{"formula": "α-TiNI", "sg": "Pmmn, #59", "case": "two-dimensional structure, 3 layers", "xc": "PBE+D3(BJ)", "mean distance to the nearest neighbour [Å]": 2.271, "height between the outermost atoms [Å]": 23.54, "mean spacing of the layers [Å]": 8.883}
{"formula": "trigonal TaGeSi", "sg": "P3212, #153", "case": "(0001)-oriented surface, 13.4 Å film", "xc": "PBE", "mean distance to the nearest neighbour [Å]": 2.610, "distance between the film's outermost nuclei [Å]": 11.68, "shortest distance between two atoms [Å]": 2.533}
{"formula": "ZnSiSb2", "sg": "R3m", "case": "(11-20) surface, 8.5 Å film", "xc": "PBEsol", "mean distance to the nearest neighbour [Å]": 2.553, "distance between the film's outermost nuclei [Å]": 7.531, "shortest distance between two atoms [Å]": 2.482}
{"formula": "tetragonal Zr2SnSiO8", "sg": "I-4m2, #119", "case": "(100)-oriented surface, 6.8 Å film", "xc": "PBE", "mean distance to the nearest neighbour [Å]": 1.858, "distance between the film's outermost nuclei [Å]": 6.041, "shortest distance between two atoms [Å]": 1.609}
{"formula": "InSb-I", "case": "(110)-oriented surface, 13.8 Å film", "xc": "r²SCAN", "mean distance to the nearest neighbour [Å]": 2.827, "distance between the film's outermost nuclei [Å]": 12.18, "shortest distance between two atoms [Å]": 2.812}
{"formula": "PtNiGeSi", "sg": "Pmc21", "case": "(010) surface, 18.0 Å film", "xc": "PBE", "mean distance to the nearest neighbour [Å]": 2.365, "distance between the film's outermost nuclei [Å]": 16.49, "shortest distance between two atoms [Å]": 2.321}
{"formula": "Bi4Sb4Se7STe4", "case": "two-dimensional structure", "xc": "PBEsol", "mean distance to the nearest neighbour [Å]": 2.849, "height between the outermost atoms [Å]": 7.213, "lattice constant a [Å]": 8.241, "mean distance from Se to its 3 nearest neighbours [Å]": 2.830, "mean distance from S to its 3 nearest neighbours [Å]": 2.678}
{"formula": "orthorhombic HfZrO4", "sg": "Pmmn, #59", "case": "(100)-oriented surface, 7.1 Å film", "xc": "PBEsol", "mean distance to the nearest neighbour [Å]": 2.006, "distance between the film's outermost nuclei [Å]": 5.709, "shortest distance between two atoms [Å]": 1.979}
{"formula": "LaAu2", "sg": "P6/mmm", "case": "(10-11) surface, 5.4 Å film", "xc": "r²SCAN", "mean distance to the nearest neighbour [Å]": 2.846, "distance between the film's outermost nuclei [Å]": 3.404, "shortest distance between two atoms [Å]": 2.755}
{"formula": "orthorhombic SrZrO3", "sg": "Pnma, #62", "case": "(001)-oriented surface, 5.8 Å film", "xc": "PBEsol", "mean distance to the nearest neighbour [Å]": 2.082, "distance between the film's outermost nuclei [Å]": 4.720, "shortest distance between two atoms [Å]": 1.935}
{"formula": "MgSnI5Br", "case": "sheet", "xc": "PBE", "mean distance to the nearest neighbour [Å]": 2.826, "height between the outermost atoms [Å]": 3.469, "lattice constant a [Å]": 7.236, "lattice constant b [Å]": 7.278, "mean distance from Br to its 2 nearest neighbours [Å]": 2.703, "mean distance from I to its 2 nearest neighbours [Å]": 2.922}
{"formula": "tetragonal Al3PAs2", "sg": "I-4m2, #119", "case": "(100)-oriented surface, 5.9 Å film", "xc": "LDA", "mean distance to the nearest neighbour [Å]": 2.386, "distance between the film's outermost nuclei [Å]": 4.436, "shortest distance between two atoms [Å]": 2.333}
{"formula": "orthorhombic RhGe", "sg": "Pnma, #62", "case": "(100)-oriented surface, 5.7 Å film", "xc": "PBEsol", "mean distance to the nearest neighbour [Å]": 2.426, "distance between the film's outermost nuclei [Å]": 4.839, "shortest distance between two atoms [Å]": 2.417}
{"formula": "Cu2SnS3", "sg": "Cc", "case": "(010) surface, 11.6 Å film", "xc": "r²SCAN", "mean distance to the nearest neighbour [Å]": 2.291, "distance between the film's outermost nuclei [Å]": 9.926, "shortest distance between two atoms [Å]": 2.206}
{"formula": "IrCoGe2", "sg": "P21", "case": "(100) surface, 4.7 Å film", "xc": "PBEsol", "mean distance to the nearest neighbour [Å]": 2.394, "distance between the film's outermost nuclei [Å]": 3.044, "shortest distance between two atoms [Å]": 2.350}
{"formula": "orthorhombic WMo4", "sg": "Fmmm, #69", "case": "(010)-oriented surface, 6.7 Å film", "xc": "PBEsol", "mean distance to the nearest neighbour [Å]": 2.654, "distance between the film's outermost nuclei [Å]": 4.300, "shortest distance between two atoms [Å]": 2.648}
{"formula": "AuCu3-type ScIn3", "case": "(111)-oriented surface, 5.1 Å film", "xc": "PBEsol", "mean distance to the nearest neighbour [Å]": 2.994, "distance between the film's outermost nuclei [Å]": 2.823, "shortest distance between two atoms [Å]": 2.994}
{"formula": "NiAs-type MgTe", "sg": "P63/mmc, #194", "case": "(10-10)-oriented surface, 18.3 Å film", "xc": "PBE", "mean distance to the nearest neighbour [Å]": 2.953, "distance between the film's outermost nuclei [Å]": 17.23, "shortest distance between two atoms [Å]": 2.905}
{"formula": "trigonal ZrSeTe", "sg": "P3m1, #156", "case": "two-dimensional structure, 3 layers", "xc": "PBE+D3(BJ)", "mean distance to the nearest neighbour [Å]": 2.751, "height between the outermost atoms [Å]": 16.14, "mean spacing of the layers [Å]": 6.355}
{"formula": "PtPdSi2", "sg": "Pmc21", "case": "(010) surface, 6.0 Å film", "xc": "PBEsol", "mean distance to the nearest neighbour [Å]": 2.372, "distance between the film's outermost nuclei [Å]": 4.698, "shortest distance between two atoms [Å]": 2.341}
{"formula": "RuNi3", "sg": "Pmmn", "case": "(100) surface, 8.2 Å film", "xc": "PBEsol", "mean distance to the nearest neighbour [Å]": 2.459, "distance between the film's outermost nuclei [Å]": 6.103, "shortest distance between two atoms [Å]": 2.437}
{"formula": "orthorhombic K3Na2Cl5", "sg": "Immm, #71", "case": "(010)-oriented surface, 12.1 Å film", "xc": "PBEsol", "mean distance to the nearest neighbour [Å]": 2.927, "distance between the film's outermost nuclei [Å]": 9.506, "shortest distance between two atoms [Å]": 2.807}
{"formula": "tetragonal In3GaTe4", "sg": "I-42m, #121", "case": "(100)-oriented surface, 12.4 Å film", "xc": "r²SCAN", "mean distance to the nearest neighbour [Å]": 2.875, "distance between the film's outermost nuclei [Å]": 11.44, "shortest distance between two atoms [Å]": 2.627}
{"formula": "orthorhombic LaMnSi2", "sg": "Cmcm, #63", "case": "(001)-oriented surface, 8.1 Å film", "xc": "PBE", "mean distance to the nearest neighbour [Å]": 2.542, "distance between the film's outermost nuclei [Å]": 6.272, "shortest distance between two atoms [Å]": 2.340}
{"formula": "tetragonal Hf2TiN3", "sg": "I4/mmm, #139", "case": "(110)-oriented surface, 8.9 Å film", "xc": "PBE", "mean distance to the nearest neighbour [Å]": 2.142, "distance between the film's outermost nuclei [Å]": 6.787, "shortest distance between two atoms [Å]": 2.079}
{"formula": "NaTl-type LiCd", "case": "(111)-oriented surface, 15.5 Å film", "xc": "PBE", "mean distance to the nearest neighbour [Å]": 2.849, "distance between the film's outermost nuclei [Å]": 14.29, "shortest distance between two atoms [Å]": 2.812}
{"formula": "Hf4Se3S5", "sg": "Cm", "case": "sheet, 1 layer", "xc": "PBE+D3(BJ)", "mean distance to the nearest neighbour [Å]": 2.574, "height between the outermost atoms [Å]": 3.265, "lattice constant a [Å]": 7.329, "lattice constant b [Å]": 12.69}
{"formula": "TiWSi4", "sg": "F222", "case": "(110) surface, 8.2 Å film", "xc": "PBE", "mean distance to the nearest neighbour [Å]": 2.489, "distance between the film's outermost nuclei [Å]": 7.383, "shortest distance between two atoms [Å]": 2.431}
{"formula": "rhombohedral Cd3Hg2S4Se", "sg": "R3m, #160", "case": "(11-20)-oriented surface, 6.4 Å film", "xc": "PBE", "mean distance to the nearest neighbour [Å]": 2.525, "distance between the film's outermost nuclei [Å]": 4.763, "shortest distance between two atoms [Å]": 2.478}
{"formula": "orthorhombic YHfCoNi", "sg": "Pmc21, #26", "case": "(010)-oriented surface, 5.1 Å film", "xc": "PBE", "mean distance to the nearest neighbour [Å]": 2.486, "distance between the film's outermost nuclei [Å]": 4.172, "shortest distance between two atoms [Å]": 2.341}
{"formula": "tetragonal MgC2", "sg": "I4/mmm, #139", "case": "(001)-oriented surface, 14.1 Å film", "xc": "r²SCAN", "mean distance to the nearest neighbour [Å]": 1.565, "distance between the film's outermost nuclei [Å]": 12.53, "shortest distance between two atoms [Å]": 1.252}
{"formula": "Ga2BSbAs2", "sg": "P3m1", "case": "(11-20) surface, 7.8 Å film", "xc": "r²SCAN", "mean distance to the nearest neighbour [Å]": 2.269, "distance between the film's outermost nuclei [Å]": 6.555, "shortest distance between two atoms [Å]": 2.010}